Simulation summary

Within hybrid DFT (HSE06), a Be dopant on a Si site (BeSi) in low quartz (silica) (minimum-energy configuration at every charge state) (remark: the supercell may bias an open shell's anisotropy; not checked against measurements) is found to have a transition level above the valence band top at a hydrostatic volume change of -1.5% (-1/-2) of 3.454 eV, a transition level above the valence band top at a hydrostatic volume change of +1.5% (-1/-2) of 3.495 eV, a transition level above the valence band top at -2% biaxial strain in the (001) plane (-1/-2) of 3.400 eV, a transition level above the valence band top at +2% biaxial strain in the (001) plane (-1/-2) of 3.550 eV, a transition level above the valence band top at -1% strain under uniaxial stress along [100] in the most favourable orientation (-1/-2) of 3.478 eV and a transition level above the valence band top at +1% strain under uniaxial stress along [100] in the most favourable orientation (-1/-2) of 3.498 eV.
Substitutional Tc (TcSi) in diamond cubic silicon (minimum-energy configuration at every charge state) was studied in hybrid DFT (HSE06), where its transition level above the valence band top at a hydrostatic volume change of -1.5% (+1/0) equals 0.007 eV and its transition level above the valence band top at a hydrostatic volume change of +1.5% (+1/0) equals 0.043 eV.
The F–vacancy complex (FO–VHf) in zircon-type hafnium silicate (minimum-energy configuration at every charge state) was studied in hybrid DFT (HSE06) (remark: not checked against measurements), where its transition level above the valence band top at a hydrostatic volume change of -1.5% (-1/-3) equals 1.986 eV, its transition level above the valence band top at a hydrostatic volume change of +1.5% (-1/-3) equals 1.879 eV, its transition level above the valence band top at -2% biaxial strain in the (001) plane (-1/-3) equals 2.028 eV, its transition level above the valence band top at +2% biaxial strain in the (001) plane (-1/-3) equals 1.862 eV, its transition level above the valence band top at -1% strain under uniaxial stress along [100] in the most favourable orientation (-1/-3) equals 1.977 eV and its transition level above the valence band top at +1% strain under uniaxial stress along [100] in the most favourable orientation (-1/-3) equals 1.936 eV.
Within hybrid DFT (HSE06), the F–H complex (F_i–H_i) in monoclinic hafnium oxide (minimum-energy configuration at every charge state) (remark: the supercell may bias an open shell's anisotropy; not checked against measurements) is found to have a transition level above the valence band top at a hydrostatic volume change of -1.5% (+1/0) of 1.000 eV, a transition level above the valence band top at a hydrostatic volume change of +1.5% (+1/0) of 0.903 eV, a transition level above the valence band top at -2% biaxial strain in the (001) plane (+1/0) of 0.855 eV, a transition level above the valence band top at +2% biaxial strain in the (001) plane (+1/0) of 1.041 eV, a transition level above the valence band top at -1% strain under uniaxial stress along [100] (+1/0) of 0.955 eV and a transition level above the valence band top at +1% strain under uniaxial stress along [100] (+1/0) of 0.917 eV.
A P dopant on an O site (PO) in monoclinic IGZO [P2/m] (ordered cations, ground-state configuration in each charge state) was studied in hybrid DFT (HSE06) (remark: its two charges lie on unlike sites or axes; not checked against measurements), where its transition level above the valence band top at a hydrostatic volume change of -1.5% (+1/-1) equals 2.565 eV, its transition level above the valence band top at a hydrostatic volume change of +1.5% (+1/-1) equals 2.616 eV, its transition level above the valence band top at -2% biaxial strain in the (001) plane (+1/-1) equals 2.777 eV, its transition level above the valence band top at +2% biaxial strain in the (001) plane (+1/-1) equals 2.413 eV, its transition level above the valence band top at -1% strain under uniaxial stress along [100] (+1/-1) equals 2.608 eV and its transition level above the valence band top at +1% strain under uniaxial stress along [100] (+1/-1) equals 2.554 eV.
Within hybrid DFT (HSE06), the C–Ge complex (CN–GeAl) in 2H-aluminum nitride (minimum-energy configuration at every charge state) (remark: not checked against measurements) is found to have a transition level above the valence band top at a hydrostatic volume change of -1.5% (+1/0) of 0.893 eV, a transition level above the valence band top at a hydrostatic volume change of +1.5% (+1/0) of 0.898 eV, a transition level above the valence band top at -2% biaxial strain in the (001) plane (+1/0) of 0.952 eV, a transition level above the valence band top at +2% biaxial strain in the (001) plane (+1/0) of 0.821 eV, a transition level above the valence band top at -1% strain under uniaxial stress along [100] in the most favourable orientation (+1/0) of 0.912 eV and a transition level above the valence band top at +1% strain under uniaxial stress along [100] in the most favourable orientation (+1/0) of 0.883 eV.
Within hybrid DFT (HSE06), S on C's site in 4H-SiC [P63mc] (in its lowest form at each charge) (remark: not checked against measurements) is found to have a transition level above the valence band top at a hydrostatic volume change of -1.5% (+2/+1) of 2.523 eV, a transition level above the valence band top at a hydrostatic volume change of +1.5% (+2/+1) of 2.497 eV, a transition level above the valence band top at -2% biaxial strain in the (001) plane (+2/+1) of 2.458 eV, a transition level above the valence band top at +2% biaxial strain in the (001) plane (+2/+1) of 2.352 eV, a transition level above the valence band top at -1% strain under uniaxial stress along [100] in the most favourable orientation (+2/+1) of 2.440 eV and a transition level above the valence band top at +1% strain under uniaxial stress along [100] in the most favourable orientation (+2/+1) of 2.454 eV.
Within hybrid DFT (HSE06), a Ni dopant on a Si site (NiSi) in orthorhombic disilicon dinitride oxide [Cmc2_1] (minimum-energy configuration at every charge state) (remark: the spin is unsure; the supercell may bias an open shell's anisotropy; not checked against measurements) is found to have a transition level above the valence band top at a hydrostatic volume change of -1.5% (0/-1) of 1.119 eV, a transition level above the valence band top at a hydrostatic volume change of +1.5% (0/-1) of 1.065 eV, a transition level above the valence band top at -2% biaxial strain in the (001) plane (0/-1) of 1.196 eV, a transition level above the valence band top at +2% biaxial strain in the (001) plane (0/-1) of 1.044 eV, a transition level above the valence band top at -1% strain under uniaxial stress along [100] (0/-1) of 1.111 eV and a transition level above the valence band top at +1% strain under uniaxial stress along [100] (0/-1) of 1.066 eV.
A Mo dopant on an Al site (MoAl) in corundum (alumina) (minimum-energy configuration at every charge state) was studied in hybrid DFT (HSE06) (remark: the supercell may bias an open shell's anisotropy; not checked against measurements), where its transition level above the valence band top at a hydrostatic volume change of -1.5% (+1/0) equals 3.483 eV, its transition level above the valence band top at a hydrostatic volume change of +1.5% (+1/0) equals 3.429 eV, its transition level above the valence band top at -2% biaxial strain in the (001) plane (+1/0) equals 3.480 eV, its transition level above the valence band top at +2% biaxial strain in the (001) plane (+1/0) equals 3.211 eV, its transition level above the valence band top at -1% strain under uniaxial stress along [100] (+1/0) equals 3.463 eV and its transition level above the valence band top at +1% strain under uniaxial stress along [100] (+1/0) equals 3.423 eV.
S on O's site in bixbyite In2O3 [Ia-3] (in its lowest form at each charge) was studied in hybrid DFT (HSE06) (remark: not checked against measurements), where its transition level above the valence band top at a hydrostatic volume change of -1.5% (+2/0) equals 1.536 eV, its transition level above the valence band top at a hydrostatic volume change of +1.5% (+2/0) equals 1.559 eV, its transition level above the valence band top at -2% biaxial strain in the (001) plane in the most favourable orientation (+2/0) equals 1.606 eV, its transition level above the valence band top at +2% biaxial strain in the (001) plane in the most favourable orientation (+2/0) equals 1.592 eV, its transition level above the valence band top at -1% strain under uniaxial stress along [110] in the most favourable orientation (+2/0) equals 1.557 eV and its transition level above the valence band top at +1% strain under uniaxial stress along [110] in the most favourable orientation (+2/0) equals 1.548 eV.
A Ca dopant on a Ga site (CaGa) in hexagonal gallium nitride (minimum-energy configuration at every charge state) was studied in hybrid DFT (HSE06) (remark: not checked against measurements), where its transition level above the valence band top at a hydrostatic volume change of -1.5% (0/-1) equals 0.513 eV, its transition level above the valence band top at a hydrostatic volume change of +1.5% (0/-1) equals 0.517 eV, its transition level above the valence band top at -2% biaxial strain in the (001) plane (0/-1) equals 0.465 eV, its transition level above the valence band top at +2% biaxial strain in the (001) plane (0/-1) equals 0.425 eV, its transition level above the valence band top at -1% strain under uniaxial stress along [100] in the most favourable orientation (0/-1) equals 0.473 eV and its transition level above the valence band top at +1% strain under uniaxial stress along [100] in the most favourable orientation (0/-1) equals 0.491 eV.
Within hybrid DFT (HSE06), a Co dopant on a B site (CoB) in zinc blende boron nitride (minimum-energy configuration at every charge state) (remark: the spin is unsure; not checked against measurements) is found to have a transition level above the valence band top at a hydrostatic volume change of -1.5% (+1/0) of 1.054 eV, a transition level above the valence band top at a hydrostatic volume change of +1.5% (+1/0) of 0.989 eV, a transition level above the valence band top at -2% biaxial strain in the (001) plane in the most favourable orientation (+1/0) of 1.024 eV, a transition level above the valence band top at +2% biaxial strain in the (001) plane in the most favourable orientation (+1/0) of 0.692 eV, a transition level above the valence band top at -1% strain under uniaxial stress along [110] in the most favourable orientation (+1/0) of 0.961 eV and a transition level above the valence band top at +1% strain under uniaxial stress along [110] in the most favourable orientation (+1/0) of 0.991 eV.
Within hybrid DFT (HSE06), a F dopant on an O site (FO) in wurtzite beryllium oxide [P6_3mc] (minimum-energy configuration at every charge state) (remark: not checked against measurements) is found to have a transition level above the valence band top at a hydrostatic volume change of -1.5% (+1/-1) of 7.899 eV, a transition level above the valence band top at a hydrostatic volume change of +1.5% (+1/-1) of 7.753 eV, a transition level above the valence band top at -2% biaxial strain in the (001) plane (+1/-1) of 7.795 eV, a transition level above the valence band top at +2% biaxial strain in the (001) plane (+1/-1) of 7.698 eV, a transition level above the valence band top at -1% strain under uniaxial stress along [100] in the most favourable orientation (+1/-1) of 7.825 eV and a transition level above the valence band top at +1% strain under uniaxial stress along [100] in the most favourable orientation (+1/-1) of 7.798 eV.
The C–H complex (C_O–H_i) in monoclinic HZO [Pc] (ordered phase of the alloy, minimum-energy defect configuration at each q) was studied in hybrid DFT (HSE06) (remark: its two charges lie on unlike sites or axes; not checked against measurements), where its transition level above the valence band top at a hydrostatic volume change of -1.5% (+1/-1) equals 2.951 eV, its transition level above the valence band top at a hydrostatic volume change of +1.5% (+1/-1) equals 2.937 eV, its transition level above the valence band top at -2% biaxial strain in the (001) plane (+1/-1) equals 2.951 eV, its transition level above the valence band top at +2% biaxial strain in the (001) plane (+1/-1) equals 2.947 eV, its transition level above the valence band top at -1% strain under uniaxial stress along [100] (+1/-1) equals 2.954 eV and its transition level above the valence band top at +1% strain under uniaxial stress along [100] (+1/-1) equals 2.928 eV.
Interstitial C (C_i) in monoclinic zirconia [P2_1/c] (minimum-energy configuration at every charge state) was studied in hybrid DFT (HSE06) (remark: not checked against measurements), where its transition level above the valence band top at a hydrostatic volume change of -1.5% (+4/+2) equals 2.368 eV, its transition level above the valence band top at a hydrostatic volume change of +1.5% (+4/+2) equals 2.563 eV, its transition level above the valence band top at -2% biaxial strain in the (001) plane (+4/+2) equals 2.694 eV, its transition level above the valence band top at +2% biaxial strain in the (001) plane (+4/+2) equals 2.384 eV, its transition level above the valence band top at -1% strain under uniaxial stress along [100] (+4/+2) equals 2.430 eV and its transition level above the valence band top at +1% strain under uniaxial stress along [100] (+4/+2) equals 2.499 eV.
The As–vacancy complex (AsC–VC) in cubic carbon [Fd-3m] (minimum-energy configuration at every charge state) was studied in hybrid DFT (HSE06), where its transition level above the valence band top at a hydrostatic volume change of -1.5% (0/-1) equals 1.336 eV, its transition level above the valence band top at a hydrostatic volume change of +1.5% (0/-1) equals 1.342 eV, its transition level above the valence band top at -2% biaxial strain in the (001) plane in the most favourable orientation (0/-1) equals 1.289 eV, its transition level above the valence band top at +2% biaxial strain in the (001) plane in the most favourable orientation (0/-1) equals 1.173 eV, its transition level above the valence band top at -1% strain under uniaxial stress along [110] in the most favourable orientation (0/-1) equals 1.277 eV and its transition level above the valence band top at +1% strain under uniaxial stress along [110] in the most favourable orientation (0/-1) equals 1.294 eV.
Within hybrid DFT (HSE06), a Li dopant on a Ga site (LiGa) in β-gallium oxide (minimum-energy configuration at every charge state) (remark: the supercell may bias an open shell's anisotropy; its two charges lie on unlike sites or axes; not checked against measurements) is found to have a transition level above the valence band top at a hydrostatic volume change of -1.5% (-1/-2) of 1.641 eV, a transition level above the valence band top at a hydrostatic volume change of +1.5% (-1/-2) of 1.571 eV, a transition level above the valence band top at -2% biaxial strain in the (001) plane (-1/-2) of 1.648 eV, a transition level above the valence band top at +2% biaxial strain in the (001) plane (-1/-2) of 1.420 eV, a transition level above the valence band top at -1% strain under uniaxial stress along [100] (-1/-2) of 1.605 eV and a transition level above the valence band top at +1% strain under uniaxial stress along [100] (-1/-2) of 1.604 eV.
A vacant Ca site (VCa) in fluorite calcium fluoride (minimum-energy configuration at every charge state) was studied in hybrid DFT (HSE06) (remark: the supercell may bias an open shell's anisotropy; not checked against measurements), where its transition level above the valence band top at a hydrostatic volume change of -1.5% (-1/-2) equals 1.865 eV, its transition level above the valence band top at a hydrostatic volume change of +1.5% (-1/-2) equals 1.758 eV, its transition level above the valence band top at -2% biaxial strain in the (001) plane in the most favourable orientation (-1/-2) equals 1.916 eV, its transition level above the valence band top at +2% biaxial strain in the (001) plane in the most favourable orientation (-1/-2) equals 1.693 eV, its transition level above the valence band top at -1% strain under uniaxial stress along [110] in the most favourable orientation (-1/-2) equals 1.824 eV and its transition level above the valence band top at +1% strain under uniaxial stress along [110] in the most favourable orientation (-1/-2) equals 1.798 eV.
Within hybrid DFT (HSE06), the N–N complex (NO–NO) in hexagonal lanthanum oxide (minimum-energy configuration at every charge state) (remark: the pair may not be bound; the supercell may bias an open shell's anisotropy; not checked against measurements) is found to have a transition level above the valence band top at a hydrostatic volume change of -1.5% (+2/-2) of 2.979 eV, a transition level above the valence band top at a hydrostatic volume change of +1.5% (+2/-2) of 3.027 eV, a transition level above the valence band top at -2% biaxial strain in the (001) plane (+2/-2) of 2.980 eV, a transition level above the valence band top at +2% biaxial strain in the (001) plane (+2/-2) of 2.927 eV, a transition level above the valence band top at -1% strain under uniaxial stress along [100] in the most favourable orientation (+2/-2) of 2.974 eV and a transition level above the valence band top at +1% strain under uniaxial stress along [100] in the most favourable orientation (+2/-2) of 2.989 eV.
Interstitial W (W_i) in cubic gallium arsenide (minimum-energy configuration at every charge state) was studied in hybrid DFT (HSE06), where its transition level above the valence band top at a hydrostatic volume change of -1.5% (+1/0) equals 0.924 eV, its transition level above the valence band top at a hydrostatic volume change of +1.5% (+1/0) equals 0.951 eV, its transition level above the valence band top at -2% biaxial strain in the (001) plane in the most favourable orientation (+1/0) equals 0.856 eV, its transition level above the valence band top at +2% biaxial strain in the (001) plane in the most favourable orientation (+1/0) equals 0.835 eV, its transition level above the valence band top at -1% strain under uniaxial stress along [110] in the most favourable orientation (+1/0) equals 0.881 eV and its transition level above the valence band top at +1% strain under uniaxial stress along [110] in the most favourable orientation (+1/0) equals 0.919 eV.